Computed values

When the Al2CoFe4(10-17) surface (space group R-3m) (slab: large) is calculated with the study of adsorption in BEEF-vdW (on RPBE's structures), the BEEF-vdW ensemble uncertainty in the N adsorption energy is 0.35 eV.
When the ordered SrIn0.5Al1.5(001) surface (space group Cm) is calculated with the study of adsorption in BEEF-vdW (on RPBE's structures), the BEEF-vdW ensemble uncertainty in the N adsorption energy is 0.49 eV.
When the Zr4NaTe2Se6(001) surface (space group C2/m) (slab: large) is calculated with the study of adsorption in BEEF-vdW (on RPBE's structures), the BEEF-vdW ensemble uncertainty in the N adsorption energy is 0.33 eV.
We ran the study of adsorption in BEEF-vdW (on RPBE's structures) on the MoV(001) surface (space group Cmmm) (slab: large) and found that its BEEF-vdW ensemble uncertainty in the N adsorption energy is 0.19 eV, its BEEF-vdW ensemble uncertainty in the O adsorption energy is 0.24 eV and its σ_BEEF-vdW(ΔE_ads(N) − ΔE_ads(O)) is 0.19 eV.